Calculations on a Ga atom (bonded to 4 O; 3.70 Å from the defect) at an O vacancy with one H 2.6 Å away (charge -1; as H on metal; the missing O was bonded to 3 In; the metals nearest to the vacant site are In at 1.7 Å, In at 1.8 Å, In at 2.3 Å, In at 3.1 Å and Ga at 3.4 Å) in a-InGaZnO (In:Ga:Zn = 2:1:1) with DFT-r2SCAN (remark: not checked against measurements; a learned potential made the glass; it may ionize in a larger cell; metals trap two of the electrons, and in HSE06 such forms are almost never as stable as charge +1; without the cell's charged background, about 0.2 eV higher per unit of positive charge; with the core hole its sign may differ) yield an initial-state Ga 1s core-level shift (CLS) from the mean Ga binding energy in the defect-free film of -0.27 eV and an initial-state Ga 1s core-level binding energy shift relative to the same atom in the defect-free structure of -0.24 eV.

With DFT-r2SCAN, we obtain for a Ga atom (bonded to 4 O; 3.02 Å from the defect) at an O vacancy holding two H (charge +2; as one H on metal and a hydroxyl; the missing O was bonded to 2 Ga and 1 Zn; nearest metals Ga at 1.9 Å, Ga at 2.2 Å, Zn at 2.6 Å, Ga at 3.0 Å and Ga at 3.6 Å) in amorphous In-Ga-Zn oxide (In:Ga:Zn = 1:4:1) (remark: not checked against measurements; a learned potential made the glass; without the cell's charged background, about 0.2 eV higher per unit of positive charge; with the core hole its sign may differ) an initial-state Ga 1s core-level shift (CLS) from the mean Ga binding energy in the defect-free film of 0.25 eV and an initial-state Ga 1s core-level binding energy shift relative to the same atom in the defect-free structure of 0.33 eV.

Calculations on a Ga atom (bonded to 4 O; 2.60 Å from the defect) at an O vacancy holding one H (charge -1; as H on metal; the missing O was bonded to 3 Ga; nearest metals Ga at 1.5 Å, Ga at 1.7 Å, Ga at 2.1 Å, Zn at 3.6 Å and Ga at 3.6 Å) in a-GaZnO (Ga:Zn = 2:1) with DFT-r2SCAN (remark: not checked against measurements; a learned potential made the glass; metals trap two of the electrons; without the cell's charged background, about 0.2 eV higher per unit of positive charge; with the core hole its sign may differ) yield an initial-state Ga 1s core-level shift (CLS) from the mean Ga binding energy in the defect-free film of -0.18 eV and an initial-state Ga 1s core-level binding energy shift relative to the same atom in the defect-free structure of -0.07 eV.

With DFT-r2SCAN, we obtain for a Ga atom (bonded to 5 O; 3.07 Å from the defect) at an O vacancy (charge +2; the missing O was bonded to 3 Ga; nearest metals Ga at 2.4 Å, Ga at 2.5 Å, Ga at 2.7 Å, Ga at 3.1 Å and Ga at 3.7 Å) in amorphous Ga2O3 (remark: not checked against measurements; a learned potential made the glass; includes a lasting rearrangement of the glass; without the cell's charged background, about 0.2 eV higher per unit of positive charge; with the core hole its sign may differ) an initial-state Ga 1s core-level shift (CLS) from the mean Ga binding energy in the defect-free film of 0.33 eV and an initial-state Ga 1s core-level binding energy shift relative to the same atom in the defect-free structure of 0.35 eV.

Calculations on a Ga atom (bonded to 4 O; 3.16 Å from the defect) at an O vacancy (charge 0; the missing O was bonded to 2 In, 1 Ga and 1 Zn; nearest metals In at 1.7 Å, In at 1.9 Å, Zn at 2.6 Å, Ga at 3.2 Å and Ga at 3.3 Å) in a-InGaZnO (In:Ga:Zn = 5:1:3) with DFT-r2SCAN (remark: not checked against measurements; a learned potential made the glass; with the core hole its sign may differ) yield an initial-state Ga 1s core-level shift (CLS) from the mean Ga binding energy in the defect-free film of 0.11 eV and an initial-state Ga 1s core-level binding energy shift relative to the same atom in the defect-free structure of -0.04 eV.

With DFT-r2SCAN, we obtain for a Ga atom (bonded to 4 O; 2.34 Å from the defect) at interstitial H (charge +1; as a hydroxyl; nearest metals Ga at 2.3 Å, Ga at 2.5 Å, Ga at 2.6 Å, In at 2.8 Å and In at 2.9 Å) in a-InGaO (In:Ga = 1:2) (remark: not checked against measurements; a learned potential made the glass; without the cell's charged background, about 0.2 eV higher per unit of positive charge; with the core hole its sign may differ) an initial-state Ga 1s core-level shift (CLS) from the mean Ga binding energy in the defect-free film of 0.12 eV and an initial-state Ga 1s core-level binding energy shift relative to the same atom in the defect-free structure of 0.21 eV.

With DFT-r2SCAN, we obtain for a Ga atom (bonded to 4 O; to 5 O without the defect; 2.24 Å from the defect) at an O vacancy holding one H (charge +1; as H on metal; the missing O was bonded to 3 Ga; nearest metals Ga at 2.0 Å, Ga at 2.1 Å, Ga at 2.2 Å, In at 3.5 Å and In at 3.7 Å) in a-InGaO (In:Ga = 1:5) (remark: not checked against measurements; a learned potential made the glass; without the cell's charged background, about 0.2 eV higher per unit of positive charge; with the core hole its sign may differ) an initial-state Ga 1s core-level shift (CLS) from the mean Ga binding energy in the defect-free film of 0.34 eV and an initial-state Ga 1s core-level binding energy shift relative to the same atom in the defect-free structure of 0.29 eV.

With DFT-r2SCAN, we obtain for a Ga atom (bonded to 4 O; 3.60 Å from the defect) at an O vacancy with one H 4.8 Å away (charge -1; as H on metal; the missing O was bonded to 1 In and 2 Zn; the metals nearest to the vacant site are In at 1.4 Å, Zn at 2.0 Å, Zn at 2.5 Å, Zn at 3.1 Å and Zn at 3.3 Å) in amorphous In-Ga-Zn oxide (In:Ga:Zn = 1:1:2) (remark: not checked against measurements; a learned potential made the glass; metals trap two of the electrons, and in HSE06 such forms are almost never as stable as charge +1; without the cell's charged background, about 0.2 eV higher per unit of positive charge; with the core hole its sign may differ) an initial-state Ga 1s core-level shift (CLS) from the mean Ga binding energy in the defect-free film of 0.03 eV and an initial-state Ga 1s core-level binding energy shift relative to the same atom in the defect-free structure of 0.05 eV.

Calculations on a Ga atom (neighbours O at 1.81, 1.84, 1.86 and 1.90 Å; nearest metal Zn at 3.01 Å) in a-InGaZnO (In:Ga:Zn = 1:3:6) (pristine, quenched model 7) with DFT-r2SCAN (remark: not checked against measurements; a learned potential made the glass) yield an initial-state Ga 1s core-level shift (CLS) from the mean Ga binding energy in the defect-free film of 0.06 eV.

Calculations on a Ga atom (bonded to 4 O; 3.98 Å from the defect) at interstitial H (charge -1; as H on metal; nearest metals In at 1.7 Å, Zn at 2.7 Å, Zn at 2.9 Å, Ga at 3.3 Å and Ga at 3.8 Å) in a-InGaZnO (In:Ga:Zn = 2:3:1) with DFT-r2SCAN (remark: not checked against measurements; a learned potential made the glass; usually not the lowest form at this charge; includes a lasting rearrangement of the glass; without the cell's charged background, about 0.2 eV higher per unit of positive charge; with the core hole its sign may differ) yield an initial-state Ga 1s core-level shift (CLS) from the mean Ga binding energy in the defect-free film of 0.06 eV and an initial-state Ga 1s core-level binding energy shift relative to the same atom in the defect-free structure of -0.01 eV.

Calculations on a Ga atom (bonded to 5 O; 3.01 Å from the defect) at interstitial H (charge -1; as a hydroxyl; nearest metals In at 2.6 Å, Zn at 2.6 Å, In at 2.7 Å, Ga at 2.8 Å and Ga at 3.0 Å) in a-InGaZnO (In:Ga:Zn = 3:2:1) with DFT-r2SCAN (remark: not checked against measurements; a learned potential made the glass; it may ionize in a larger cell; metals trap two of the electrons, and in HSE06 such forms are almost never as stable as charge +1; without the cell's charged background, about 0.2 eV higher per unit of positive charge; with the core hole its sign may differ) yield an initial-state Ga 1s core-level shift (CLS) from the mean Ga binding energy in the defect-free film of 0.16 eV and an initial-state Ga 1s core-level binding energy shift relative to the same atom in the defect-free structure of 0.11 eV.

Calculations on a Ga atom (neighbours O at 1.91, 1.95, 1.97, 1.97, 1.99 and 2.32 Å; nearest metal Ga at 2.80 Å; 2.36 Å from the defect) at interstitial H (charge +1; as a hydroxyl; nearest metals Ga at 2.3 Å, Ga at 2.4 Å, Ga at 2.7 Å, Ga at 2.9 Å and Ga at 3.1 Å) in a-GaZnO (Ga:Zn = 5:1) with DFT-r2SCAN (remark: not checked against measurements; a learned potential made the glass; without the cell's charged background, about 0.2 eV higher per unit of positive charge; with the core hole its sign may differ) yield an initial-state Ga 1s core-level shift (CLS) from the mean Ga binding energy in the defect-free film of 0.07 eV and an initial-state Ga 1s core-level binding energy shift relative to the same atom in the defect-free structure of 0.45 eV.